DFT results

Within r2SCAN with spin-orbit coupling, W$_{4}$Sc$_{3}$CoY$_{4}$O$_{24}$ in P1, triclinic is found to have a CB-edge spin splitting Δ$_{c}$ from r2SCAN of 0.000 meV, a r2SCAN k-linear spin-splitting coefficient at the CBM of 0.08 eV Å, a r2SCAN Rashba fraction of the CBM spin texture of 8 %, a single-axis share of the spin texture at the conduction band minimum in r²SCAN of 90 %, a r2SCAN overall share of conduction-band-edge spins along a single axis of 90 % and a valence-band-edge valley splitting calculated with r²SCAN of 0.000 meV.